First-principles data

Within r²SCAN+D3(BJ), C24H20Si (P-42_1c, #114) is found to have a me* of 1.83 m₀.

Within LDA, C4H8N2O3 (P2_1, #4) (at 3 GPa) is found to have a me* of 2.54 m₀.